Simulation summary

## Al2GaIr4Mg [P4/mmm, #123]
phonons alone in PBEsol, at 300 K results
electron mean free path λ (300 K): 86.6 nm

## LuRbO2 [I-42d, #122]
DFT (r2SCAN) results
remark: without LO-TO splitting
highest-frequency Γ mode without LO–TO splitting: 695 cm-1

## YTl2SbS4 [P2/m, #10]
DFT (PBE) results
density: 5.84 g/cm3
energy above the convex hull of competing phases: 6 meV per atom
cohesion energy: 3.82 eV per atom

## Al4Sb2O9 [P-3]
DFT (r2SCAN) results
net magnetization: 0.00 μB per atom

## Ga3Zn3Nb2 [R-3m, #166]
DFT (r2SCAN) results
E_f: -0.28 eV per atom

## GaSrLiH6 [F-43m, #216]
hybrid DFT (HSE06) results
calculated electronic band gap: 2.08 eV

## Cs2InAlF6 [Fm-3m]
the Bethe-Salpeter equation (on r2SCAN's bands) results
S1 exciton binding energy (BSE): 1.438 eV
energy of the first bright exciton relative to the lowest singlet exciton: 0.000 meV
total oscillator strength f_tot of the first bright exciton: 13.42 per nm³
oscillator strength of the first bright exciton along its strongest polarization direction: 13.4 per nm³
singlet–triplet energy gap ΔEST: 1863.4 meV

## rutile magnesium difluoride
r2SCAN+rVV10 results
net magnetization: 0.00 μB per atom

## CaMg [Pm-3m]
DFT (r2SCAN) results
solar absorptance αs (flat surface): 30 %
Q_LSP (−ε′/ε″) at 250 nm: 0.44
optical reflectivity at a wavelength of 250 nm: 32 %
visible light transmittance of a film 10 nm thick: 42 %

## BiPb2Au3 [P3m1, #156]
DFT (r2SCAN) results
atomic volume: 26.2 Å³ per atom

## BiMgBaAs [I4/mmm, #139]
r2SCAN+rVV10 results
lowest plasma energy ħω_p over all polarisations: 0.10 eV
solar absorptance αs (flat surface): 52 %
Q_LSP (−ε′/ε″) at 555 nm: 0.00
optical reflectivity at a wavelength of 555 nm: 20 %
visible light transmittance of a film 10 nm thick: 68 %
variation of reflectance R with polarisation at 555 nm: 17 points

## Ir2RbAs2 [I4/mmm, #139]
anisotropic Eliashberg theory in r2SCAN results
r2SCAN superconducting critical temperature from the anisotropic Eliashberg equations: 0.0 K

## sodium yttrium sulfide [R-3m, #166]
DFT (r2SCAN) results
highest hole effective mass in any crystal direction: 2.11 m_0
splitting between the top two valence bands at the VBM: 0.00 eV
smallest vertical energy difference between the electron band and the next band near the CB edge: 2.60 eV
smallest separation ΔE_min to the next band for near-edge hole states: 0.00 eV
abs(Ec↑ − Ec↓): 0.00 eV
absolute VBM offset between spin channels: 0.00 eV

## lithium hexafluoroarsenate(V) [Fm-3m, #225]
DFT (r2SCAN) results
net magnetization: 0.00 μB per atom

## Ac4Sb3Br [Pm-3m, #221]
r2SCAN+rVV10 results
E_f: -1.50 eV per atom

## RhCoCa2H6 [Fm-3m, #225]
DFT (r2SCAN) results
net magnetization: 0.03 μB per atom

## MoTa2 [P-3m1, #164]
DFT (r2SCAN) results
E_f: -0.11 eV per atom

## CsSbO2 [C2/c, #15]
r2SCAN+rVV10, averaged at 300 K results
avg. mh*: 3.48 m_0

## Be4SrBaN4 [I422, #97], temperature: 300
Boltzmann equation in PET-OMAD (on a structure that the potential relaxed and DFT didn't) results
average κL at 300 K (MLIP, BTE): 8.60 W m-1 K-1
largest principal value of the lattice thermal conductivity tensor at 300 K (machine learning interatomic potential, phonon BTE): 11.20 W m-1 K-1
smallest eigenvalue of κ_lat (ML potential, phonon BTE, T = 300 K): 3.30 W m-1 K-1
ratio of κL along the most conductive direction to that along the least conductive at 300 K (Boltzmann transport, ML interatomic potential): 3.38
κL,avg (300 K, isotopically pure, BTE, MLIP): 8.60 W m-1 K-1
mean frequency-normalised phonon linewidth at 300 K from MLIP-based Boltzmann transport: 1.9 %

## AlInPt [F-43m, #216]
DFT (r2SCAN) results
net magnetization: 0.00 μB per atom

## YAu9 [P4/m], no spin
DFT (r2SCAN) results
E_f: -0.29 eV per atom

## Cu2CaSrO4 [Amm2, #38]
rev-vdW-DF2 results
density: 4.91 g/cm3
energy above the convex hull of competing phases: 44 meV per atom
electronic DOS g(EF): 0.18 per eV per atom

## Hg2Cd(TeO3)2 [R3]
DFT (r2SCAN) results
net magnetization: 0.00 μB per atom

## RbAuSe [Cmcm]
r2SCAN+rVV10 results
calculated electronic band gap: 2.10 eV

## Sn2Ga5As7I2 [Imm2, #44]
hybrid DFT (HSE06) results
calculated minimum direct energy gap: 1.62 eV

## CdCs2GeTe4 [I-42m, #121]
r2SCAN+rVV10 results
atomic volume: 37.8 Å³ per atom

## InPr3O [Pm-3m, #221]
DFT (r2SCAN) results
remark: 4f moments left out
net magnetization: 0.00 μB per atom

## Bi2NdLiNa2 [P3m1, #156]
r2SCAN+rVV10 results
density: 6.33 g/cm3
energy above the convex hull of competing phases: 38 meV per atom

## AuRbTe [Pmma, #51]
DFT (r2SCAN) results
density: 6.12 g/cm3
cohesion energy: 2.94 eV per atom

## Pb2CO6Se [R3, #146]
r2SCAN+rVV10 results
E_f: -1.29 eV per atom

## BaSiN2 [Cmce, #64], gap: G0W0
the Bethe-Salpeter equation (on r2SCAN's bands, from G0W0's gap) results
calculated energy of the lowest optically active exciton (with Eg from G0W0): 4.57 eV

## LaAgAl2 [R-3m]
DFT (PBEsol) results
E_f: -0.44 eV per atom